Simulation summary

YGaAlN3 (Cm, no. 8); optB88-vdW; average volume per atom 13 Å³/atom
In2AlPSb2 (P3m1, no. 156), neutral In on the Al site, relative to the pure elements, supercell of 24 atoms; PBE (remark: doubtful: it includes the strain energy of another functional's geometry); defect formation energy 0.2 eV
Ta2NbN3 (P-62m); TPSS; average volume per atom 12 Å³/atom
GaSc2N3 (P3m1, no. 156), neutral Ga vacancy (site 1 of 2), relative to the pure elements, supercell of 36 atoms; r2SCAN+rVV10 (remark: doubtful: it includes the strain energy of another functional's geometry); defect formation energy 6.5 eV
Nb2W2Mo (I4/mmm, no. 139), neutral Mo on the Nb site, relative to the pure elements, supercell of 25 atoms; LDA; defect formation energy 0.1 eV
CsTlTiF6 (P3m1); SCAN (remark: doubtful: it includes the strain energy of another functional's geometry); ΔHf -3.3 eV/atom
Janus SnSSe, sheet, N = 3 layers; PBE+D3(BJ); cleavage energy 0.4 J/m²
ordered CdSe0.75S0.25 (P-43m, no. 215), neutral S on the Se site, supercell of 32 atoms; HSE06@PBE; calculated largest gap near EF 1.509 eV; calculated highest occupied to lowest unoccupied eigenvalue gap 1.509 eV